Compound  System  Method  Remark  Initial-state O 1s binding energy relative to the average for oxygen in the defect-free film [eV]  Initial-state ΔBE(O 1s) vs. the same atom without the defect [eV]
a-InGaZnO₄  O atom (bonded to 2 Ga and 1 Zn; 2.79 Å from the defect) at an O vacancy holding one H (charge +1; as H on metal; the missing O was bonded to 3 In and 1 Ga; nearest metals In at 2.1 Å, In at 2.2 Å, Ga at 2.3 Å, In at 2.3 Å and Ga at 3.3 Å)  r2SCAN meta-GGA  not checked against measurements; a learned potential made the glass; without the cell's charged background, about 0.2 eV higher per unit of positive charge; with the core hole its sign may differ  0.34  -0.17